Compound & Symmetry & System & Functional & Remark & Result \\
\hline
InGaB2N4 & I-42m & at 1.5 GPa & DFT (r2SCAN) & - & lowest optical phonon at the zone centre (negative if imaginary) 211.1 cm⁻¹; mean lattice thermal conductivity at 300 K 30.46 W/(m K); lattice thermal conductivity across the c axis at 300 K 30.08 W/(m K); lattice thermal conductivity along the c axis at 300 K 31.21 W/(m K); mean lattice thermal conductivity at 300 K with a single isotope of each element 30.88 W/(m K) \\
Rb2InBiI6 & R-3, no. 148 & - & DFT (r2SCAN) & doubtful & static dielectric constant 20.6 \\